DFT results

formula; symmetry; case; theory; remark; result
CuFe3Zr2; P63/mmc; -; r²SCAN; -; "real dielectric function ε_1(633 nm) -3.7; ε_2 at 633 nm 26"
ordered SrTe0.5Se0.5; P4/mmm; -; r2SCAN+rVV10; -; formation enthalpy -2.17 eV/atom
Sn3PdRh4La2; P-4m2; -; r²SCAN; -; "imaginary part of the dielectric constant due to interband transitions at 3 eV 13; imaginary part of the dielectric constant due to interband transitions at 5 eV 6.8"
Ir6MoV; P-6m2; -; r²SCAN; -; N(E_F) with SOC 0.50 per eV per atom
AlMg3La2; R-3m; -; r²SCAN; -; "electron occupation of the 5d subshell per lanthanum atom 2.7; normalized first moment of the occupied La 5d projected density of states about E_F -1.27 eV; electron occupation of the 4f subshell per lanthanum atom 0.1; normalized first moment of the occupied La 4f projected density of states about E_F -0.75 eV; electron occupation of the 3p subshell per aluminum atom 2.8; normalized first moment of the occupied Al 3p projected density of states about E_F -1.78 eV"
RhCoTiSi; F-43m; -; r²SCAN; -; "⟨V_Bader⟩(Ti) 8.8 Å^3; ⟨V_Bader⟩(Co) 12.0 Å^3; ⟨V_Bader⟩(Rh) 17.4 Å^3; ⟨V_Bader⟩(Si) 13.2 Å^3"
TaMn2Ge; I4/mmm; -; r²SCAN; -; "energy width ΔE of the hyperbolic window 0.00 eV; absorptive part ε_2 of the interband dielectric function averaged from 800 to 2500 nm 43"
AlMnTe4; P2/m; -; r2SCAN+rVV10; -; "mean Bader charge on manganese atoms 0.84 e; mean Bader charge on aluminum atoms 1.94 e; mean Bader charge on tellurium atoms -0.69 e"
MnSO4F; C2/c; -; HSE; -; theoretical band-gap energy 1.76 eV
Tl2KSbCl6; R3; antimony-121 Mössbauer spectra; r2SCAN+rVV10; -; "Sb isomer shift relative to InSb -10.33 mm/s; Sb Mössbauer quadrupole coupling constant e²qQ 1.03 mm/s; Sb-site V_zz -2.34 ×10²¹ V/m²; antimony electric field gradient (EFG) asymmetry parameter 0.00"
Am4O4S3; Amm2; -; r²SCAN; -; mean atomic volume 18.2 Å^3/atom
Ga2Ni7Ca3; R-3m; -; r²SCAN; metallic, and in good metals electrons carry most of the heat; "B/G ratio 2.03; longitudinal sound velocity 5.28 km/s; transverse sound velocity 2.88 km/s; average sound velocity 3.21 km/s; Debye temperature (Θ_D) 387 K; minimum phonon thermal conductivity 1.0 W/m-K"
ScLuCCl2; P3m1; -; r2SCAN+rVV10; -; formation enthalpy -1.87 eV/atom
Ni3GeP; Cm; -; r²SCAN; -; "bare conduction-electron plasma energy E_p 3.67 eV; minimum Drude plasma frequency over polarization directions 3.01 eV; position of the lowest plasmon resonance 20.07 eV; −ε′/ε″ (633 nm) 0.16; solar absorptivity of the opaque material 41 %; visible light transmission (VLT) through a 10 nm film 27 %"
MnFe2Sb2(PO4)6; R-3; -; r2SCAN+U; -; "in-plane electron effective mass m*_ab 32 m_e; conduction-band effective mass along c 22 m_e"
Ru4LaP3; P4/mmm; -; r²SCAN; -; "λ_dip (reflectance) 620 nm; reflectance at the dip 43 %"
Ga9Ni2Y3; Immm; -; r²SCAN; -; "plasma frequency ω_p 4.01 eV; Fermi velocity v_F (rms) 6.04 ×10⁵ m/s; figure of merit ρ_0λ 19.5 ×10⁻¹⁶ Ω m²; plasma frequency along the direction where it is lowest 2.73 eV; largest principal plasma frequency 4.61 eV; product of bulk resistivity and mean free path (ρ_0λ) along the optimal axis 15.8 ×10⁻¹⁶ Ω m²"
CaPd6Pt6; Immm; -; r²SCAN; -; N(E_F) 1.08 per eV per atom
Sr2Cu3Ga2; C2/m; -; r²SCAN; -; "Sr-site V_zz -7.99 ×10²¹ V/m²; strontium electric field gradient (EFG) asymmetry parameter 0.96; Sr NQCC (absolute value) 59.0 MHz; highest-frequency Sr NQR line 9.05 MHz; Ga-site V_zz -3.00 ×10²¹ V/m²; gallium electric field gradient (EFG) asymmetry parameter 0.58"
Zn3Nb3C; Fd-3m; -; r²SCAN; -; "imaginary part of the dielectric constant due to interband transitions at 3 eV 16; imaginary part of the dielectric constant due to interband transitions at 5 eV 9.4"
CaC2; Immm; -; r²SCAN; -; "conduction-band density-of-states effective mass 0.71 m_e; effective density of states in the conduction band at room temperature 1.5e+19 cm⁻³; E_CB2 − E_CB1 1.28 eV; m_h* 1.2 m_e; m_dh* 2.4 m_e; valence-band effective DOS at room temperature 9.6e+19 cm⁻³"
BiPd6Sb; Pmma; -; r²SCAN; -; "imaginary part of the dielectric constant due to interband transitions at 3 eV 11; imaginary part of the dielectric constant due to interband transitions at 5 eV 7.1"
tetragonal LaOCl; P4/nmm; -; r²SCAN; -; "mean Bader charge on lanthanum atoms 2.13 e; mean Bader charge on oxygen atoms -1.34 e; mean Bader charge on chlorine atoms -0.79 e"
ScPdLaTe3; P21/m; -; r2SCAN+rVV10; -; "plasma frequency ω_p 0.64 eV; Fermi velocity v_F (rms) 2.77 ×10⁵ m/s; figure of merit ρ_0λ 350 ×10⁻¹⁶ Ω m²; plasma frequency along the direction where it is lowest 0.37 eV; largest principal plasma frequency 0.79 eV; product of bulk resistivity and mean free path (ρ_0λ) along the optimal axis 242 ×10⁻¹⁶ Ω m²"
CoPb2Rb3F9; P-3m1; -; r2SCAN+U; -; formation enthalpy -2.66 eV/atom
MnCd2KBr8; P-1; -; r2SCAN+U+rVV10 shifted to the HSE06 gap; -; "theoretical absorption onset energy minus bandgap 0.09 eV; lowest photon energy with direct absorption coefficient α_dir ≥ 10 μm⁻¹ 1.12 eV; theoretical maximum power conversion efficiency of a 0.5 μm thick solar cell from direct absorption 27.1 %"
FeTb3B7; Cmcm; -; r²SCAN; -; bulk modulus 169 GPa
TcRb6F12; P-1; -; r²SCAN; -; "μ_0M_s 0.074 T; spin polarization of the density of states at the Fermi level -45 %"
Mg3Rb2O4; C2/c; -; r²SCAN; -; mean atomic volume 15.6 Å^3/atom
Bi2NaRbCs4; P-6m2; -; r2SCAN+rVV10; -; "Na NQCC (absolute value) 3.28 MHz; highest-frequency Na NQR line 1.64 MHz"
CoYSb2; P4/nmm; -; r²SCAN; -; "⟨V_Bader⟩(Y) 16.0 Å^3; ⟨V_Bader⟩(Co) 14.7 Å^3; ⟨V_Bader⟩(Sb) 29.2 Å^3"
Ni3Ta2S8; Pbam; -; r²SCAN; -; energy separation ΔE to the next valence band 0.00 eV